Ac2O2Te (No. 164) by r²SCAN → shear modulus of elasticity 42 GPa, Young's modulus of elasticity 107 GPa
ThCo3 (No. 194) by r²SCAN → crystallographic density Dx 11.07 g/cm^3, energy above the convex hull of competing phases 245 meV per atom, cohesive energy (E_coh) 4.88 eV/atom, DOS(EF) 0.95 per eV per atom
Bi9Te13 (No. 8) by r2SCAN+rVV10 → crystallographic density Dx 6.20 g/cm^3, energy above the convex hull of competing phases 85 meV per atom, cohesive energy (E_coh) 2.70 eV/atom, DOS(EF) 0.12 per eV per atom
K2Sr8Te9 (P4/nmm), (001) surface by HSE06, as a correction to r2SCAN+rVV10 (remark: from the mean of two faces 1.8 eV apart) → IP (HSE06, most stable facet) 3.92 eV, HSE06 electron affinity 1.58 eV